First-principles data

Within r2SCAN+rVV10, the etch step (*Si)3SiH + HF(g) + NH3(g) → (*Si)3SiF + H2(g) + NH3(g) (HF replacing H, with NH3 as the proton's relay) on Si(111), with one H on each top Si atom (1.15 nm² cell) is found to have a zero-point vibrational energy correction to the barrier from the adsorbed state of 0.06 eV, a zero-point energy correction to the transition-state energy, relative to the separated reactants of 0.21 eV, a ZPVE correction to the pre-reaction co-adsorption energy of both molecules of 0.15 eV and a ΔE_ZPE for the reaction, from isolated reactants to isolated products of -0.12 eV.
CH2C* → CHC* + H* on the Al-terminated θ-CuAl2(001) surface was studied in harmonic transition-state theory on optB88-vdW//rev-vdW-DF2 (remark: the same calculation in rev-vdW-DF2 missed its lab check on barriers; the surface itself rearranges), where its log10 of the reverse rate constant in s⁻¹ at 300 °C, per site at unit coverages equals 7.9.